First-principles data

Q: What does binary-encounter-Bethe (BEB) theory on Hartree-Fock orbitals with an ωB97M-V threshold give for gaseous GaMeF2 (name: difluoro(methyl)gallium) (remark: this method missed its lab check)?
A: The maximum total ionisation cross section by electron impact is 7.05 Å².

Q: What does binary-encounter-Bethe (BEB) theory on G0W0 levels//ωB97X-D3(BJ) give for gaseous Zr(NEtMe)4 (name: tetrakis(ethylmethylamido)zirconium (TEMAZ)) (remark: not checked against measurements)?
A: The maximum total ionisation cross section by electron impact is 53.2 Å² and the electron energy at the peak of the ionisation cross section is 72 eV.

Task: estimate the binary-encounter-Bethe (BEB) theory on G0W0 levels//ωB97X-D3(BJ) result for gaseous AlCl(NMe2)2 (name: chlorobis(dimethylamido)aluminium) (remark: this method missed its lab check).
Answer: maximum total ionisation cross section by electron impact 23.3 Å²

Q: What does binary-encounter-Bethe (BEB) theory on G0W0 levels//ωB97X-D3(BJ) give for gaseous HfI(NMe2)3 (name: tris(dimethylamido)iodohafnium) (remark: not checked against measurements)?
A: The maximum total ionisation cross section by electron impact is 36.5 Å² and the electron energy at the peak of the ionisation cross section is 68 eV.

Task: estimate the binary-encounter-Bethe (BEB) theory on Hartree-Fock orbitals with an ωB97M-V threshold result for gaseous CrO2(NMe2)2 (name: bis(dimethylamido)dioxochromium) (remark: not checked against measurements; its ionization threshold is unsure).
Answer: maximum total ionisation cross section by electron impact 20.0 Å² and electron energy at the peak of the ionisation cross section 86 eV